[r²SCAN] LaFeSb2 [Pmma]: maximum sphere-projected spin moment = 3.02 μ_B
[r2SCAN+U] Li₃FeB₂O₆ [P-1, no. 2]: maximum sphere-projected spin moment = 3.79 μ_B
[r²SCAN] Sn₆Ti₁₀Sb [P-31m, no. 162]: maximum sphere-projected spin moment = 0.44 μ_B
[r²SCAN] BaAgC₂O₆ [C2/c, no. 15]: maximum sphere-projected spin moment = 0.38 μ_B
[r²SCAN] TiEuO₃ [Pm-3m, no. 221]: maximum sphere-projected spin moment = 6.68 μ_B
[r²SCAN] RuMgTlF₆ [Cm, no. 8]: maximum sphere-projected spin moment = 0.65 μ_B, stabilization energy of the best altermagnetic state over the best competing magnetic state = -20 meV per magnetic atom
[r²SCAN] NiCo₂La [R3m, no. 160]: maximum sphere-projected spin moment = 1.86 μ_B
[r²SCAN] Mn₂Na₂OSe₂ [I4/mmm, no. 139]: maximum sphere-projected spin moment = 3.97 μ_B, avg. spin splitting (VBM − 1 eV to VBM) = 0.588 eV, average spin splitting in the lowest 1 eV of unoccupied states = 0.20 eV, stabilization energy of the best altermagnetic state over the best competing magnetic state = 0.7 meV per magnetic atom
[r2SCAN+U] FeBa₂TlO₅ [Cmc2₁, no. 36]: maximum sphere-projected spin moment = 3.69 μ_B, stabilization energy of the best altermagnetic state over the best competing magnetic state = -78 meV per magnetic atom
[r2SCAN+rVV10] Gd₂Cs₂TeS₃ [P3m1, no. 156]: maximum sphere-projected spin moment = 6.98 μ_B
[r²SCAN] La2Co3ZnGe4 [P-4m2]: maximum sphere-projected spin moment = 1.81 μ_B
[r2SCAN+U] MoCaSiO₅ [C2/c, no. 15]: maximum sphere-projected spin moment = 1.08 μ_B, stabilization energy of the best altermagnetic state over the best competing magnetic state = -61 meV per magnetic atom
[r²SCAN] Sc2CoAgSn2 [P3m1]: maximum sphere-projected spin moment = 1.58 μ_B
[r2SCAN+U+rVV10] Cs3Mo2Cl9 [P63/mmc]: maximum sphere-projected spin moment = 2.05 μ_B, stabilization energy of the best altermagnetic state over the best competing magnetic state = -1.8 meV per magnetic atom
[r2SCAN+U] FeBO₃ [Pnma, no. 62]: maximum sphere-projected spin moment = 4.02 μ_B, avg. spin splitting (VBM − 1 eV to VBM) = 0.044 eV, average spin splitting in the lowest 1 eV of unoccupied states = 0.012 eV, stabilization energy of the best altermagnetic state over the best competing magnetic state = 16 meV per magnetic atom [experiment: FeBO3 (R-3c): ordered moment = 4.7 μB (for Fe, 77 K)]
[r²SCAN] NiEuGe₂ [Cmcm, no. 63]: maximum sphere-projected spin moment = 6.72 μ_B
[r²SCAN] MnCrP₂ [P2₁/m, no. 11]: maximum sphere-projected spin moment = 3.20 μ_B
[r2SCAN+rVV10] CuGd₂RbSe₄ [Cmcm, no. 63]: maximum sphere-projected spin moment = 6.98 μ_B, stabilization energy of the best altermagnetic state over the best competing magnetic state = -3.5 meV per magnetic atom
[r²SCAN] CrLaPoO₆ [P-31c, no. 163]: maximum sphere-projected spin moment = 2.14 μ_B
[r2SCAN+U] Cu₂Cs₂Si₈O₁₉ [P2₁/m, no. 11]: maximum sphere-projected spin moment = 0.73 μ_B, stabilization energy of the best altermagnetic state over the best competing magnetic state = -7.3 meV per magnetic atom
[r2SCAN+U+rVV10] Sn₂FeO₂Cl₂ [C2/m, no. 12]: maximum sphere-projected spin moment = 3.37 μ_B
[r2SCAN+rVV10] FeC₄PH₁₂Br₄ [F-43m, no. 216]: maximum sphere-projected spin moment = 3.77 μ_B
[r2SCAN+U] LiNi(SO4)F [P-1]: maximum sphere-projected spin moment = 1.73 μ_B
[r²SCAN] GdK₂F₅ [Pnma, no. 62]: maximum sphere-projected spin moment = 6.84 μ_B, stabilization energy of the best altermagnetic state over the best competing magnetic state = -0.2 meV per magnetic atom
[r²SCAN] Cr3Pt [Pm-3n]: maximum sphere-projected spin moment = 2.64 μ_B
[r2SCAN+U] W₂MnLa₂Ba₂O₁₂ [R-3m, no. 166]: maximum sphere-projected spin moment = 4.10 μ_B
[r2SCAN+U] Fe₂P₂O₇ [P2₁/c, no. 14]: maximum sphere-projected spin moment = 3.51 μ_B, stabilization energy of the best altermagnetic state over the best competing magnetic state = -2.5 meV per magnetic atom
[r²SCAN] NpPa₂K₃N₆ [C2/m, no. 12]: maximum sphere-projected spin moment = 1.94 μ_B
[r2SCAN+U] MnMgAs₂O₇ [P2₁/c, no. 14]: maximum sphere-projected spin moment = 4.21 μ_B, avg. spin splitting (VBM − 1 eV to VBM) = 0.003 eV, average spin splitting in the lowest 1 eV of unoccupied states = 0.003 eV
[r2SCAN+U] V₂MnCs₂O₆Cl₂ [Cmm2, no. 35]: maximum sphere-projected spin moment = 4.07 μ_B
[r²SCAN] ZrEuSe₃ [Pnma, no. 62]: maximum sphere-projected spin moment = 6.81 μ_B, stabilization energy of the best altermagnetic state over the best competing magnetic state = -0.7 meV per magnetic atom
[r²SCAN] IrMn₄W [F-43m, no. 216]: maximum sphere-projected spin moment = 2.29 μ_B, avg. spin splitting (VBM − 1 eV to VBM) = 0.166 eV, average spin splitting in the lowest 1 eV of unoccupied states = 0.17 eV, max. current spin polarization P_max = 27 %, stabilization energy of the best altermagnetic state over the best competing magnetic state = 11 meV per magnetic atom